| compound | system | functional | remark | insertion energy of the intact molecule from the gas phase to a site beside the bond in the empty glass [eV] |
|---|---|---|---|---|
| SiOCN (amorphous, 11 at% H, model formula Si$_{40}$O$_{40}$N$_{18}$C$_{10}$H$_{14}$) | reaction Si-C + H2 → Si-H + H-C of one molecule with one Si-C bond, at one 1.83 Å bond picked as typical, with the attacked Si bonded to 1 O, 1 N and 2 C, and the leaving C to 4 Si at angles of 105°, 107° and 117° to the bond | r2SCAN on r2SCAN+rVV10 geometries | not checked against measurements; the glass is a bond-switching model | -0.05 |
| PSG with a 1:8 P:Si atomic ratio (modeled as Si$_{32}$P$_4$O$_{74}$) | reaction P-O + H2O → P-OH + H-O of one molecule with one P-O bond, at one 1.58 Å bond picked for a low transition state and for a low product, with the attacked P bonded to 4 O, and the leaving O to 1 P and 1 Si at an angle of 147° to the bond | rev-vdW-DF2 on r2SCAN+rVV10 geometries | not checked against measurements; the glass is a bond-switching model | -0.38 |
| porous OSG low-k dielectric (SiCOH) with Si:CH3 = 3:2 (represented by Si$_{27}$C$_{18}$O$_{45}$H$_{54}$) | reaction Si-O + H2O → Si-OH + H-O of one molecule with one Si-O bond, at one 1.63 Å bond selected for a low product energy, attacked Si coordinated by 3 O and 1 C, leaving O by 2 Si, Si–O–Si angle 160° | PBE0-D3(BJ) on r2SCAN+rVV10 geometries | not checked against measurements; the glass is a bond-switching model | -0.23 |
| borophosphosilicate glass with three B and two P to 14 Si (modelled as Si28B6P4O75) | reaction B-O + HCl → B-Cl + H-O of one molecule with one B-O bond, at one 1.35 Å bond picked as typical, with the attacked B bonded to 3 O, and the leaving O to 1 B and 1 Si at an angle of 142° to the bond | r2SCAN on r2SCAN+rVV10 geometries | not checked against measurements; the glass is a bond-switching model | 0.09 |
| amorphous GeS2 | reaction S-S + HF → S-F + H-S of one molecule with one S-S bond, at one 2.05 Å bond picked as typical, with the attacked S bonded to 1 S and 1 Ge, and the leaving S to 2 S at an angle of 107° to the bond | rev-vdW-DF2 on r2SCAN+rVV10 geometries | not checked against measurements; a learned potential made the glass | -0.32 |
| hydrogenated amorphous silicon carbide (a-SiC:H, 42 at.% H, Si$_{40}$C$_{44}$H$_{60}$ cell) | reaction Si-Si + HCl → Si-Cl + H-Si of one molecule with one Si-Si bond, attack at Si bearing 2 C and 2 Si, leaving Si bearing 3 C and 1 Si at 103°, 112° and 117° to the reacting bond, one 2.28 Å bond chosen for low transition-state energy | r2SCAN+rVV10 | not checked against measurements; the glass is a bond-switching model | 0.19 |
| amorphous-phase SiO$_2$ | reaction Si-O + H2O → Si-OH + H-O of one molecule with one Si-O bond, one site chosen for a low-lying TS, d(Si–O) = 1.61 Å, ∠Si–O–Si = 132°, 4 O on the attacked Si, 2 Si on the leaving O | PBE0-D3(BJ) on r2SCAN+rVV10 geometries | not checked against measurements; a learned potential made the glass | -0.33 |
| amorphous hydrogenated silicon-rich nitride (SiN:H) with 13 atomic percent hydrogen (simulation cell Si$_{52}$N$_{56}$H$_{16}$) | reaction Si-N + NH3 → Si-NH2 + H-N of one molecule with one Si-N bond, at one 1.75 Å bond picked for a low transition state, with the attacked Si bonded to 3 N and 1 Si, and the leaving N to 1 H and 2 Si at angles of 109° and 123° to the bond | rev-vdW-DF2 on r2SCAN+rVV10 geometries | not checked against measurements; the glass is a bond-switching model | -0.87 |